{"formula": "rhombohedral AlYF6", "sg": "R-3", "xc": "HSE06", "calculated least direct gap [eV]": 9.87}